## Na₃LiCrSbO₆ [C2]
r2SCAN+U results
average on-site plus induced spin moment μ_s per Cr: 3 μB

## CsMnBi [P4/nmm]
DFT-r2SCAN results
average on-site plus induced spin moment μ_s per Mn: 4.78 μB

## K₂RuCl₂F₄ [C2/m]
DFT-r2SCAN results
average on-site plus induced spin moment μ_s per Ru: 2 μB

## LiMn(HPO₄)₂ [P2₁2₁2]
r2SCAN+U results
average on-site plus induced spin moment μ_s per Mn: 4 μB

## CaNiF₄ [I4/mcm]
r2SCAN+U results
average on-site plus induced spin moment μ_s per Ni: 2 μB

## Sc3Co2Ge3 [Cmcm]
DFT-r2SCAN results
average on-site plus induced spin moment μ_s per Co: 0.86 μB

## PbTc(PO4)2 [C2/m]
DFT-r2SCAN results
average on-site plus induced spin moment μ_s per Tc: 3 μB

## MgTi₂FeIr₂Ga₂ [P4̄m2]
DFT-r2SCAN results
average on-site plus induced spin moment μ_s per Fe: 2.4 μB

## CsCrSn2Br8 [P-1]
r2SCAN+U+rVV10 results
average on-site plus induced spin moment μ_s per Cr: 3 μB

## Ba₂NdMoO₆ [P1̄]
r2SCAN+U results
average on-site plus induced spin moment μ_s per Mo: 1 μB

## RaGdF5 [C2/c]
DFT-r2SCAN results
average on-site plus induced spin moment μ_s per Gd: 7 μB

## RbTcO₃ [P1̄]
DFT-r2SCAN results
remark: With all its spins parallel, the crystal lies 35 meV per spin above this order in r2SCAN, which is far less than in the model. So its spins don't follow the model, and none of these values can be relied on
average on-site plus induced spin moment μ_s per Tc: 0.46 μB

## PrFeGe₃ [I4mm]
DFT-r2SCAN results
average on-site plus induced spin moment μ_s per Fe: 1.06 μB

## Ca3RuN3 [Cmcm]
DFT-r2SCAN results
average on-site plus induced spin moment μ_s per Ru: 0.82 μB

## IrF₆ [Pnma]
r2SCAN+rVV10 results
average on-site plus induced spin moment μ_s per Ir: 3 μB

## Na₂Mn(CO₃)(SO₄) [P2₁/m]
r2SCAN+U results
average on-site plus induced spin moment μ_s per Mn: 5 μB

## Nb₇Co₆ [R3̄m]
DFT-r2SCAN results
average on-site plus induced spin moment μ_s per Co: 0.94 μB

## Co2Nb2O7 [C2/m]
r2SCAN+U results
average on-site plus induced spin moment μ_s per Co: 3 μB

## LaCrGeO₅ [Pbam]
DFT-r2SCAN results
average on-site plus induced spin moment μ_s per Cr: 2.94 μB

## AgFeP₂O₇ [P2₁/c]
r2SCAN+U results
average on-site plus induced spin moment μ_s per Fe: 5 μB

## Sr2Cu2FeAlO7 [Ima2]
DFT-r2SCAN results
average on-site plus induced spin moment μ_s per Cu: 0.73 μB
average on-site plus induced spin moment μ_s per Fe: 4.76 μB

## BaCo₂(PO₄)₂ [R3̄]
r2SCAN+U results
average on-site plus induced spin moment μ_s per Co: 3 μB

## BaCoS₂ [P2₁/m]
DFT-r2SCAN results
average on-site plus induced spin moment μ_s per Co: 2.66 μB

## Ba₃LaRh₂O₉ [P3̄m1]
DFT-r2SCAN results
average on-site plus induced spin moment μ_s per Rh: 1.49 μB